Simulation summary

According to r2SCAN on HSE06 geometries, Zr on Al's site next to a vacancy of N in wurtzite AlN (space group P63mc) (charge +1, spin 1/2, about Cs symmetry, nucleus: Al with 4 N at 1.89 to 1.90 Å, 3.19 Å from the atom with the most spin) (remark: the isotropic part lacks core polarization) has a ²⁷Al isotropic hyperfine coupling constant of 8.18 MHz and a ²⁷Al anisotropic hyperfine constant b (A∥ = a + 2b) of 0.87 MHz.